DFT results

We ran GGA-PBEsol on an isolated sheet of ScInSTe2 (in-plane strain: -1%, biaxial) (remark: without LO-TO splitting) and found that its highest zone-center phonon frequency is 287 cm⁻¹.
We ran PET-OMAD-S+D3(BJ) (machine-learned potential) on mercury zinc telluride (Hg2ZnTe3) in No. 44 (+1.5% (010) biaxial strain, out-of-plane dimension fixed) and found that its energy relative to the unstrained cell is 4.524 meV/atom and its mean in-plane stress, positive in tension is 1.504 GPa.
We ran PET-MAD-S 1.6 (machine-learned potential) on hafnium zirconium nitride (Hf5ZrN6) in No. 10 ([010], [001] shear strain component = +3.38%) and found that its energy relative to the unstrained cell is 7.476 meV/atom and its shear stress is 6.037 GPa.
When Heusler AuCuZn2 in Fm-3m (+2% uniaxial strain along [111]) is calculated with PBEsol+D3(BJ), the density of states within about 0.2 eV of the Fermi level is 0.247 states/eV per atom and the mean Fermi velocity is 13.47 10⁵ m/s.
We ran GGA-PBE on PF4Cl in P4/nmm and found that its mean electron effective mass is 0.68 electron masses.
We ran rev-vdW-DF2 on ordered NaCl0.5I0.5 in No. 38 and found that its density is 2.912 g/cm³, its mean distance to the nearest neighbour is 2.828 Å, its lattice constant a is 4.197 Å, its lattice constant b is 4.039 Å, its lattice constant c is 14.02 Å and its mean distance from the Na site to its first shell of neighbours is 3.371 Å.
We ran SevenNet-0 (machine-learned potential) on the Zr-Au compound Zr2Au in No. 139 (remark: without LO-TO splitting) and found that its highest zone-center phonon frequency is 191 cm⁻¹.
We ran PET-OMat-S (machine-learned potential) on platinum cobalt germanide (Pt4Co2Ge3) in No. 38 and found that its shear modulus (Hill average) is 43.73 GPa and its Young's modulus (Hill average) is 121.2 GPa.